- reaction Cu(hfac)(cod)(g) + Zn(C2H5)2(g) → Cu(s) + Zn(C2H5)(hfac)(g) + cod(g) + 1/2 C2H4(g) + 1/2 C2H6(g), cod: 1,5-cyclooctadiene, hfac: hexafluoroacetylacetonate: RPBE//rev-vdW-DF2 (remark: this method missed its lab check, putting depositions too far uphill) electronic energy change of the reaction, ΔE -0.88 eV, reaction Gibbs energy at 200 °C with all gaseous species at partial pressures of 1 bar -1.67 eV, reaction Gibbs energy at 300 °C with all gaseous species at partial pressures of 1 bar -1.83 eV, reaction Gibbs energy at 400 °C with all gaseous species at partial pressures of 1 bar -1.98 eV